PBEsol ΔSCF on r2SCAN+rVV10 geometries gives a C atom (in C3H8AlO2; bonded to H, O and 2 C) of the adsorbed product of the step O-AlMe(OiPr)* + H2O → O-Al(OH)(OiPr)* + CH4 (earlier: AlMe2(OiPr) monomer binds at O-H and loses Me as CH4) on α-cristobalite SiO2(101) with 4.9 single silanols per nm² (coverage 0.61 per nm²) (remark: its lab check passed, but had no case like this; the product may have lower forms) an E$_B$(C 1s) (adsorbate-free surface E$_{vac}$ = 0, calibrated to one experimental line) of 291.74 eV.